## CoSi2 (space group Fm-3m), substitutional Pt impurity at the Co site (PtCo)
r2SCAN results
Pt Bader charge: -2.41 e
magnetic moment on the Pt atom: 0.0 Bohr magnetons
relaxation volume: 9.0 Å³
minimum Pt-Si distance: 2.45 Å

## TaC (space group Fm-3m), vacancy-mediated migration of Pt, C-site substitutional–vacancy pair, vacancy also on the C site
r2SCAN results
net atomic charge of Pt from Bader analysis, lowest-energy state: -1.40 e
magnetic moment of Pt in the lowest-energy state: 0.0 Bohr magnetons
ground-state relaxation volume: 14.1 Å³
closest Pt-Ta contact in the lowest-energy structure: 2.48 Å
closest Pt-C contact in the lowest-energy structure: 3.16 Å

## TiAl3 (space group I4/mmm), substitutional Pt impurity at the Al site (PtAl), lowest-energy inequivalent site
r2SCAN results
Pt Bader charge: -3.27 e
magnetic moment on the Pt atom: 0.0 Bohr magnetons
relaxation volume: -0.9 Å³
minimum Pt-Al distance: 2.66 Å
minimum Pt-Ti distance: 2.89 Å

## TiAlN2 (space group I41/amd), Pt on Al's site, an ordered alloy
r2SCAN results
Pt Bader charge: -0.16 e
magnetic moment on the Pt atom: 0.0 Bohr magnetons
relaxation volume: 12.1 Å³
minimum Pt-N distance: 1.96 Å
minimum Pt-Al distance: 2.38 Å

## Al (space group Fm-3m), platinum replacing aluminum at the intrinsic stacking fault on the (111) plane
r²SCAN (VASP) results
Bader charge on Pt at the site closest to the fault plane: -3.2 e
minimum Pt–Al separation for the site nearest the fault plane: 2.694 Å
off-site shift Δr(Pt) at the site closest to the fault: 0.13 Å
net atomic charge of Pt from Bader analysis, far from the fault: -3.3 e
smallest platinum–aluminum separation well away from the fault: 2.784 Å
off-site shift Δr(Pt) at a site remote from the fault: 0.00 Å

## uncovered (111) face of platinum, surface Pt atom (bonded to 9 Pt, and to Ru of the adsorbate; level with the adsorbate-free surface's top heavy atom; one of 2 alike) beside the adsorbed product of the step RuCp2 → Ru(C5H5)* + C5H5*, 0.94 nm⁻² coverage
r²SCAN on r²SCAN+rVV10 geometries results
remark: the program warned about the relaxation's electronic state; the product may have lower forms
Bader charge on Pt in the ground state: -0.10 e
QTAIM charge of Pt in the presence of the core hole, including the hole's charge: -0.07 e

## TaSi2 (space group P6_222), Pt_i migration
r2SCAN results
net atomic charge of Pt from Bader analysis, lowest-energy state: -3.06 e
magnetic moment of Pt in the lowest-energy state: 0.0 Bohr magnetons
ground-state relaxation volume: 26.8 Å³
closest Pt-Si contact in the lowest-energy structure: 2.22 Å
closest Pt-Ta contact in the lowest-energy structure: 2.74 Å

## interstitial Pt in amorphous TaN, starting positions at the largest voids, after relaxation, mean over sites
r2SCAN results
remark: a learned potential made the glass
Bader partial charge of platinum at rest, not at the saddle point: -0.89 e
volume assigned to platinum at rest by Bader partitioning of the charge density: 20.9 Å³
μ(Pt) at the equilibrium site: 0.0 Bohr magnetons
minimum interatomic distance to Pt at its resting site: 2.26 Å

## one platinum atom on an unsupported hexagonal BN monolayer with a 21.8° tilt boundary of five- and seven-membered rings, with N-N bonds, binding site reached from above the sheet
r²SCAN+rVV10 results
net Bader charge of Pt: 0.48 e
local magnetic moment on the Pt atom from Hirshfeld partitioning: 0.00 Bohr magnetons
total spin magnetic moment: 0 Bohr magnetons
shortest Pt-N distance: 1.90 Å

## one Pt adatom on 6% biaxially tensile-strained free-standing monolayer 1H-MoS2 with two S vacancies, one on each face, as near as they can be, where the adatom comes to rest
r²SCAN+rVV10 results
net Bader charge of Pt: -0.81 e
shortest Pt-Mo distance: 2.40 Å

## ZrN (space group Fm-3m), Pt_i migration
r2SCAN results
QB(Pt, TS) from Bader charge analysis: -0.31 e
m_Pt at the TS: 0.0 Bohr magnetons
defect relaxation volume in the saddle-point configuration: 28.7 Å³
nearest platinum-nitrogen distance at the transition state: 2.17 Å
nearest platinum-zirconium distance at the transition state: 2.38 Å

## NiAl (space group Pm-3m), substitutional Pt on the Al sublattice at an anti-phase boundary on (110), 1/2[1-11] shift, after a sideways translation away from the ideal geometry
r2SCAN results
Bader charge on Pt at the site closest to the fault plane: -1.78 e
nearest-neighbour distance of Pt at the site closest to the fault plane: 2.575 Å
net atomic charge of Pt from Bader analysis, far from the fault: -1.49 e
Pt nearest-neighbour distance far from the fault plane: 2.603 Å
defect relaxation volume away from the fault, in the bulk-like region: 2.8 Å³